DFT results

compound	case	functional	remark	result
freestanding Hf0.5Zr0.5O2 membrane with (101) faces and 7 cation layers, derived from the centrosymmetric Pbcn polymorph	indexed on a 4.9 × 5.7 × 5.2 Å cell, Hf and Zr in alternate planes, bare	HSE06 on r2SCAN+rVV10 geometries	not checked against measurements	surface energy γ (mean of both faces) 1.54 J m-2; E − E(bulk monoclinic P21/c) 647.8 meV per cation; E(parent bulk) − E(monoclinic P21/c bulk) 84.1 meV per cation; absolute electrostatic potential energy difference between the vacuum regions on either side of the slab 0.00 eV
free-standing (101) slab of polar orthorhombic (Pca21) ZrO2 with 4 cation layers	polar axis c, with 1 × (F⁻ added on the positive face and O replaced by F on the negative face) per 37 Å² cell	r2SCAN on r2SCAN+rVV10 geometries	not checked against measurements	surface energy γ (mean of both faces, relative to the crystal and free HF and H2O at 0 K) 0.99 J m-2; E_rel w.r.t. bulk monoclinic P21/c, HF(g) and H2O(g) at 0 K 624.9 meV per cation; E(parent bulk) − E(monoclinic P21/c bulk) 50.0 meV per cation; energy change relative to the clean slab per surface charge pair added, with HF uptake and H2O release (negative if favourable) -3.461 eV; vacuum level step across the film (positive-polarization side minus negative-polarization side) -0.69 eV
unsupported (110) nanosheet comprising 12 cationic layers of c-HfO2 (Fm-3m)	bare, held to its symmetry	r2SCAN on r2SCAN+rVV10 geometries	not checked against measurements; keeps its phase only while its symmetry is held	surface energy γ (mean of both faces) 1.64 J m-2; E − E(bulk monoclinic P21/c) 539.5 meV per cation; absolute electrostatic potential energy difference between the vacuum regions on either side of the slab 0.00 eV